Computed values

LAK on r²SCAN geometries run on Se-doped β-Ga2O3 (C2/m, 2.78% of O sites substituted, 1.6×10²¹ cm⁻³), periodic array of neutral dopants, site beside 3 Ga (1 of them tetrahedral), at the undoped r2SCAN lattice, no spin-orbit coupling (remark: not checked against measurements) finished: calculated mean energy of the lowest impurity band in the gap (above the valence band edge) = 0.32 eV, calculated bottom of the lowest impurity band in the gap (above the valence band edge) = 0.09 eV, calculated top of the lowest impurity band in the gap (above the valence band edge) = 0.60 eV, filling of the lowest impurity band in the gap = 100 %, share on Se of the lowest impurity band in the gap = 25 %, share on Se's neighbors of the lowest impurity band in the gap = 9 %
LAK on r²SCAN geometries run on 4H-SiC (space group P6₃mc) in which As replaces 6.25% of the C atoms (3.0×10²¹ cm⁻³), periodic array of neutral dopants, site beside 4 Si (hexagonal), at the undoped r2SCAN lattice, site symmetry 3m, no spin-orbit coupling (remark: not checked against measurements; another form is close in energy, and other methods may prefer it; its carriers are neither clearly free nor bound; the valence band edge is ill-defined) finished: calculated mean energy of the lowest impurity band in the gap (above the valence band edge) = 0.12 eV, calculated bottom of the lowest impurity band in the gap (above the valence band edge) = -0.66 eV, calculated top of the lowest impurity band in the gap (above the valence band edge) = 0.76 eV, filling of the lowest impurity band in the gap = 100 %, share on As of the lowest impurity band in the gap = 29 %, share on As's neighbors of the lowest impurity band in the gap = 21 %
HSE06 on r²SCAN geometries run on Se-substituted SnO2 (P42/mnm, O-site dopant fraction x = 2.08%, N_Se = 1.1×10²¹ cm⁻³), periodic array of neutral dopants, at the undoped r2SCAN lattice, site symmetry m, no spin-orbit coupling (remark: not checked against measurements; another form is close in energy, and other methods may prefer it) finished: calculated mean energy of the lowest impurity band in the gap (above the valence band edge) = 0.49 eV, calculated bottom of the lowest impurity band in the gap (above the valence band edge) = 0.43 eV, calculated top of the lowest impurity band in the gap (above the valence band edge) = 0.57 eV, filling of the lowest impurity band in the gap = 100 %, share on Se of the lowest impurity band in the gap = 27 %, share on Se's neighbors of the lowest impurity band in the gap = 11 %
HSE06 on r²SCAN geometries run on 4H-SiC (space group P6₃mc) in which Ge replaces 6.25% of the C atoms (3.0×10²¹ cm⁻³), periodic array of neutral dopants, site beside 4 Si (hexagonal), at the undoped r2SCAN lattice, site symmetry 3m, no spin-orbit coupling (remark: not checked against measurements; another form is close in energy, and other methods may prefer it; the valence band edge is ill-defined) finished: calculated mean energy of the lowest impurity band in the gap (above the valence band edge) = 0.15 eV, calculated bottom of the lowest impurity band in the gap (above the valence band edge) = -0.22 eV, calculated top of the lowest impurity band in the gap (above the valence band edge) = 1.57 eV, filling of the lowest impurity band in the gap = 100 %, share on Ge of the lowest impurity band in the gap = 30 %, share on Ge's neighbors of the lowest impurity band in the gap = 22 %